Crystal; System; Method; Remark; Γ→Z conduction valley energy at fraction 0.21 relative to the conduction band edge (undoped host) [eV]; Shift on doping of the conduction valley located 0.21 of the way from Γ to Z relative to the conduction band minimum [eV]; Energy of the R-point conduction-band valley above the conduction-band minimum (undoped host) [eV]; Change upon doping in the energy offset of the R conduction valley from the CBM [eV]
InAlP2 (P-4m2) with Se on 3.12% of the P sites (6.8×10²⁰ cm⁻³); ordered alloy, periodic array of neutral dopants, at the undoped r2SCAN lattice, no spin-orbit coupling; LAK on r2SCAN geometries; not checked against measurements; 0.137; 0.002; 0.323; -0.038